Calculated properties

When C15 Bi2Cs is calculated with LDA, the formation energy is -0.37 eV per atom.

When MgRbSbCl6 [P312] is calculated with HSE06, the formation energy is -1.53 eV per atom.

When AlInAgZr [Pmmm] is calculated with PET-MAD-S 1.6 (machine-learned potential), the formation energy is -0.35 eV per atom.

We ran optB88-vdW on Ga2InAg [Pmm2] (remark: doubtful: it includes the strain energy of another functional's geometry) and found that its formation energy is 0.07 eV per atom.

When SnZnSc2O6 [R3] is calculated with PBEsol, the formation energy is -2.58 eV per atom.

We ran MACE-MPA-0 (machine-learned potential) on Cd4SiGeO8 [F-43m] and found that its formation energy is -1.65 eV per atom.

When Sn3Pb3Se2S4 [P1] is calculated with LDA (remark: doubtful: it includes the strain energy of another functional's geometry), the formation energy is -0.46 eV per atom.

When Sc2MgSiO6 [R-3] is calculated with PBEsol, the formation energy is -3.15 eV per atom.

When WSSe [C2/m] is calculated with LDA (remark: doubtful: it includes the strain energy of another functional's geometry), the formation energy is -0.54 eV per atom.

We ran SevenNet-0 (machine-learned potential) on Au5Y [F-43m] and found that its formation energy is -0.46 eV per atom.

We ran RPA@r²SCAN on PtRh [P4/mmm] and found that its formation energy is -0.02 eV per atom.

We ran HSE06 on SnInAgSe4 [I-4] and found that its formation energy is -0.49 eV per atom.